Simulation summary

Calculations on a (100) slab of AlIn3Au2Pt2Mg4Li4 (#35) with r2SCAN yield a surface energy of 0.99 J/m2.
With r2SCAN+U+rVV10, we obtain for VTaO5 (#14) a net magnetic moment of 0.00 μB/atom.
Calculations on ZrNb2C3 (C2/m) with isotropic Eliashberg theory in r2SCAN yield a superconducting temperature by isotropic Eliashberg theory of 8.5 K.
With r2SCAN, we obtain for BiAgCaTe3 (#156) a formation energy of -0.72 eV/atom.